Calculated properties

Crystal & Case & Method & Remark & Log10 of the equilibrium fractional coverage by the intact molecule, ignoring reactions (250 °C) \\
\hline
bare (100) face of TiN & tricarbonyl(trimethylenemethane)ruthenium adsorbed on a full inhibitor layer of 1,3-diisopropylimidazol-2-ylidene (bound by IiPr → C9H15N2* + ½ H2; 1.7 per nm²), 1.78 nm² cell, gas at 10 Pa & transition-state theory on rev-vdW-DF2//r²SCAN+rVV10 & not checked against measurements; its electronic state is in doubt; with estimated vibrations & -8.6 \\